Computed values

| crystal | system | theory | remark | d_min(Zr–O) [angstrom] | longest Zr–O bond [angstrom] | d(Zr–Cl_ads) [angstrom] |
|---|---|---|---|---|---|---|
| clean monoclinic ZrO2(-111) slab | surface Zr atom (bonded to 6 O, and to Cl of the adsorbate; 1.3 Å below the adsorbate-free surface's top heavy atom; one of 4 alike) beside reacted SiCl4 (split into Cl3Si (on O and Zr) and Cl (on Zr)), adsorbate coverage of 0.75 per nm² | r2SCAN+rVV10 | other products may be lower | 2.06 | 2.22 | 2.62 |